Compound; Case; Functional; Remark; Result
reaction Ir(EtCp)(cod)* + O* → Ir(cyclo[CCH2CH2CHCHCH2CH2CH])(EtCp)* + OH* on Ir(100); cod: 1,5-cyclooctadiene; rev-vdW-DF2; -; "C-H distance in the transition state (breaking bond) 2.07 Å; H-O distance in the transition state (forming bond) 1.01 Å; magnitude of the transition state's imaginary frequency (rigid slab) 50 cm-1; net Bader charge on the adsorbate in the transition state -0.17 e; zero-point correction to the forward barrier -0.09 eV"
reaction NiCp(NO)* → Ni(cyclo[CCHCHCHCH])(NO)* + H* on Si-terminated NiSi2(111) precovered with 7.8 Cl per nm²; 1.15 nm² cell; rev-vdW-DF2; "the surface itself rearranges; the layer rearranges into a higher form than its reference, and a lower one may exist"; "C-H distance in the transition state (breaking bond) 1.34 Å; magnitude of the transition state's imaginary frequency (rigid slab) 753 cm-1; net Bader charge on the adsorbate in the transition state -0.26 e; zero-point correction to the forward barrier -0.16 eV"
elementary step 1,3-cyclohexadiene* → cyclo[CH₂CHCHCHCHCH]* + H* over Pt(111); chd: 1,3-cyclohexadiene; rev-vdW-DF2; -; "C-H distance in the transition state (breaking bond) 1.53 Å; magnitude of the transition state's imaginary frequency (rigid slab) 805 cm-1; net Bader charge on the adsorbate in the transition state 0.25 e; zero-point correction to the forward barrier -0.13 eV"
cleavage of CH₃CHCH₂N(CH₃)CH₃* into CH₃CHCHN(CH₃)CH₃* and H* on the Al/Cu-terminated (101) surface of θ-phase CuAl₂; -; rev-vdW-DF2; -; "C-H distance in the transition state (breaking bond) 1.66 Å; magnitude of the transition state's imaginary frequency (rigid slab) 659 cm-1; net Bader charge on the adsorbate in the transition state -0.62 e; zero-point correction to the forward barrier -0.21 eV"
surface reaction CH₃C(CH₃)N_ads → CH₃C(CH₂)N_ads + H_ads on NiSi(010) terminated by both Ni and Si atoms (axis convention b < a < c); -; rev-vdW-DF2; -; "C-H distance in the transition state (breaking bond) 1.58 Å; magnitude of the transition state's imaginary frequency (rigid slab) 1024 cm-1; net Bader charge on the adsorbate in the transition state -1.46 e; zero-point correction to the forward barrier -0.17 eV"
CH₃OH* decomposition to CH₂OH* and H* on the (110) face of molybdenum carrying 2.3 acetylacetonate groups per square nanometer; 1.75 nm² cell, acac: acetylacetonate; rev-vdW-DF2; "the layer has a lower arrangement that the search missed; the barrier may be too high, as the path starts above the reactants' lowest state"; "C-H distance in the transition state (breaking bond) 1.52 Å; magnitude of the transition state's imaginary frequency (rigid slab) 813 cm-1; net Bader charge on the adsorbate in the transition state -0.44 e; zero-point correction to the forward barrier -0.19 eV"
the reaction Rh(hfac)(CO)2* → Rh(CF3C(O)CC(CF3)O)(CO)2* + H* on Rh(111) precovered with 5.7 CO per nm²; 1.57 nm² cell, hfac: hexafluoroacetylacetonate; rev-vdW-DF2; the barrier may be too high, as the path starts above the reactants' lowest state; "C-H distance in the transition state (breaking bond) 1.60 Å; magnitude of the transition state's imaginary frequency (rigid slab) 826 cm-1; net Bader charge on the adsorbate in the transition state -0.57 e; zero-point correction to the forward barrier -0.17 eV"
decomposition of (CH₃)₃CNH₂* to CH₃C(CH₂)(CH₃)NH₂* + H* on the (0001) surface of ruthenium precovered with ethylbenzene at 1.3 molecules per square nanometer; 1.59 nm² cell, PhEt: ethylbenzene; rev-vdW-DF2; -; "C-H distance in the transition state (breaking bond) 1.53 Å; magnitude of the transition state's imaginary frequency (rigid slab) 992 cm-1; net Bader charge on the adsorbate in the transition state -0.11 e; zero-point correction to the forward barrier -0.16 eV"